DFT results

H-decorated V_O near the interface of amorphous Al2O3 on ZnO(11-20), a-Al2O3 side of interface 1, d = 0.5 Å / DFT-HSE06 (remark: one site in one model; a lower structure may be missing; the passivant doesn't stay bonded at the defect; its depth differs with its charge; includes a wider rearrangement of the stack; not checked against measurements) / H passivation (binding) energy vs. interstitial H at 4.2 Å depth in amorphous Al2O3, EF − EV = 0 in ZnO, positive if bound -1.30 eV / EB for H relative to H_i 4.2 Å into a-Al2O3 (EF at ZnO midgap, EB > 0 bound) -1.30 eV / binding energy of H referenced to interstitial H (4.2 Å into the amorphous Al2O3), Fermi energy at the CBM of ZnO, positive = bound -1.30 eV